First-principles data

Crystal	Symmetry	Theory	Computed E_gap [eV]
rhombohedral silver barium thallium iodide (AgBa2TlI6)	R3	DFT (r2SCAN)	3.07